First-principles data

Sn3Na (space group Pm-3m, no. 221), ε = +2.4% along [001], all other strain components zero
functional: DFT (PBEsol)
mean distance to the closest neighbouring atom: 3.308 Å
shortest Na nearest-neighbour distance: 3.308 Å
longest Na–neighbour distance in the first coordination sphere: 3.348 Å

Zn2BeMgS4 (space group R3m, no. 160)
functional: PET-MAD-S 1.6 (machine-learned potential)
lowest zone-centre optic mode frequency (negative when imaginary): 59.08 1/cm

VTiO4 (space group Cmmm, no. 65)
functional: MS2
magnetization M: 0.2 μ_B/atom

Ga2InLuO6 (space group P-3m1, no. 164)
functional: DFT (PBEsol)
mean atomic volume: 12 Å3/atom